Computed values

We ran r2SCAN+rVV10 on BaSr2Al2 (space group Cmc21) and found that its plasma frequency is 1.17 eV, its rms electron group velocity at E_F is 1.57 ×10⁵ m/s, its figure of merit ρ_0λ is 63.8 ×10⁻¹⁶ Ω m², its minimum plasma frequency is 0.67 eV, its ħω_p (max) is 1.74 eV and its product of resistivity and electron mean free path along the most favourable axis is 33.1 ×10⁻¹⁶ Ω m².

We ran r2SCAN on LaTiPt2Al (space group I-4m2, No. 119) and found that its EFG V_zz (Pt) is 31.1 ×10²¹ V/m² and its η of the EFG at Pt is 0.39.

We ran r2SCAN with spin–orbit coupling on Cr2C (space group P-3m1) and found that its magnetocrystalline anisotropy constant is 0.24 MJ/m³ and its E_MCA is 0.022 meV per magnetic atom.

We ran r2SCAN on the Mössbauer signal from 197Au nuclei in ScMgAu2Zn2 (space group P-3m1, No. 164) and found that its quadrupolar splitting for Au is 3.12 mm/s, its EFG V_zz (Au) is 29.4 ×10²¹ V/m² and its η of the EFG at Au is 0.00.

We ran r2SCAN+U on Fe3(AsO4)2(O2)4 (space group P-1) and found that its band gap pressure coefficient is -76.8 meV/GPa, its calculated derivative of the band gap with respect to ln V is 2.76 eV, its calculated direct band gap deformation potential ∂E_g,dir/∂ln V is 2.37 eV, its volume scaling exponent of the magnetic moment is 0.22 and its K is 35.9 GPa.

When SrPtSb2 (space group P21/m, No. 11) is calculated with r2SCAN+rVV10, the EFG V_zz (Pt) is 6.28 ×10²¹ V/m² and the η of the EFG at Pt is 0.03.

When Ca2NiMnO6 (space group P312, No. 149) is calculated with r2SCAN with spin–orbit coupling, the orbital moment μ_L of Mn with magnetisation parallel to [1 −1 0] is -0.014 Bohr magnetons.

We ran r2SCAN0 on HfRh3 (space group Pm-3m) and found that its net magnetic moment μ is 0.00 μB per atom.

When VCo4Pt (space group P6/mmm, No. 191) is calculated with r2SCAN, the EFG V_zz (Pt) is 13.0 ×10²¹ V/m² and the η of the EFG at Pt is 0.00.

When Ti3Pd3Pt2 (space group Pmmm, No. 47) is calculated with r2SCAN with spin–orbit coupling, the orbital magnetic moment of platinum with spins along the b axis is -0.010 Bohr magnetons.

We ran r2SCAN+rVV10 on Bi (0001)/BeO (11−20) and found that its interface distance d_int is 3.14 Å.

When a complex of a substitutional rhenium impurity at the tungsten site and a substitutional phosphorus impurity at the selenium site (Re(W)–P(Se)) in 2H-WSe2 is calculated with HSE06 (remark: at or just beyond a band edge in HSE06), the charge-state transition level (0/-) under the CBM is -0.05 eV.